First-principles data

At the PBEsol level, Rb3KNa2Li2Te4 in Fmm2 shows a mean electron mass of 0.22 electron masses.
At the SCAN level, SrBi2O6 in P-31m (at 2.5 GPa) shows a calculated band gap of 1.96 eV. Experimentally, SrBi2O6 (PbSb2O6 type, P-31m) at ambient pressure has a band gap of 1.93 eV.
At the Stillinger-Weber (force field) level, Hg2 Se1 Te3 Zn2 in P-4m2, tetragonal shows a shear modulus (Hill average) of 17.94 GPa, a Young's modulus (Hill average) of 48.10 GPa, an elastic constant C11 of 67.53 GPa, an elastic constant C12 of 35.30 GPa, an elastic constant C13 of 43.97 GPa and an elastic constant C33 of 74.54 GPa.
At the r2SCAN level, hcp Al (+0.8% uniaxial strain along [0001]) shows a lattice constant c of 4.668 Å and a density of 2.790 g/cm³. As measured, unstrained Al (fcc, Fm-3m) has a density of 2.702 g/cm³ (293 K).